DFT results

Compound & Space group & System & Theory & Remark & Result \\
\hline
an extra Mo atom in amorphous silicon oxycarbide with 9% C and no H & - & charge +2, mean over cells' lowest sites & DFT (r2SCAN) & this method missed its lab check; the glass is a bond-switching model & distance between Mo and the closest atom 2.13 Å \\
single Mo impurity atom in glassy SiOₓ with x = 1.5 & - & charge state +1, averaged over the lowest-energy site in each cell & DFT (r2SCAN) & this method missed its lab check; the glass is a bond-switching model & distance between Mo and the closest atom 2.20 Å \\
SiC & P63mc & Mo on Si's site at the Si core of the basal 90° Shockley partial, 4H polytype, Burgers vector 1/3⟨1-100⟩, line along ⟨11-20⟩, glide plane (0001), core structure: glide set, with the double-period reconstruction, one defect per 12.3 Å of line & DFT (r2SCAN) & - & d$_{NN}$(Mo) at the dislocation core, q = 0 2.06 Å; net atomic charge of Mo at the dislocation core from Löwdin population analysis, charge state 0 1.00 e; Hirshfeld moment on the Mo atom at the dislocation core (q = 0) 1.46 Bohr magnetons; distance of the lowest-energy site from the dislocation core centre, charge state 0 2.1 Å; excess Voronoi volume, in the undecorated dislocation core, of the lowest-energy site for defect charge 0 8.1 % \\
interstitial Mo in amorphous La$_{2}$O$_{3}$ & - & charge state +6, averaged over the lowest-energy site in each cell & DFT (r2SCAN) & this method missed its lab check; a learned potential made the glass & distance between Mo and the closest atom 1.86 Å \\
excess Mo atom dissolved in OSG (SiCOH) with 1 methyl : 3 Si & - & charge state +2, averaged over the lowest-energy site in each cell & DFT (r2SCAN) & this method missed its lab check; the glass is a bond-switching model & distance between Mo and the closest atom 2.16 Å \\